DFT results

With DFT (LDA), we obtain for the neutral tellurium vacancy (VTe) in a sheet of S4SnTe (36-atom simulation cell) an ionization energy of 6.32 eV.